DFT results

O vacancy with added NH near the interface of amorphous Al2O3 on ZnO(11-20), within non-crystalline Al₂O₃, 0.5 Å from interface no. 1; HSE06 (remark: one site in one model; a metastable level; the passivant doesn't stay bonded at the defect; its depth differs with its charge; this method missed its lab check); transition level above valence band of ZnO (+2/+1): 1.66 eV